First-principles data

Cs2K2HgAs2 [R-3m], Hg_As^0 defect, 28-atom cell, chemical potentials of the pure elements by r2SCAN+rVV10 => energy of formation 2.0 eV
Ta5TiC5Si [Cm], H_i^0 defect, 36-atom cell, chemical potentials of the pure elements by BLYP (remark: doubtful: it includes the strain energy of another functional's geometry) => energy of formation 0.5 eV
BaCa6Mg2 [P4/mmm], neutral Xe interstitial, 36-atom cell, from the pure elements by PET-MAD-S 1.6 (machine-learned potential) => energy of formation 2.3 eV
Cd7HgSe7Te [Cm], Va_Cd^0 defect (site 2 of 7), 32-atom cell, chemical potentials of the pure elements by HSE06 (remark: doubtful: it includes the strain energy of another functional's geometry) => energy of formation 4.3 eV
AgH2SO5 [P-1], neutral Ag vacancy (site 2 of 2), 36-atom cell, from the pure elements by HSE06 (remark: doubtful: it includes the strain energy of another functional's geometry) => energy of formation 1.6 eV
Cs2PtSSe [Imm2], Va_Pt^0 defect, 35-atom cell, chemical potentials of the pure elements by PBEsol => energy of formation 2.5 eV
TiMnGaC [P-6m2], Va_C^0 defect, 32-atom cell, chemical potentials of the pure elements by HSE06 (remark: doubtful: it includes the strain energy of another functional's geometry) => energy of formation 0.9 eV
Y3ScO [Pm-3m], Va_Sc^0 defect, 35-atom cell, chemical potentials of the pure elements by r2SCAN => energy of formation 1.5 eV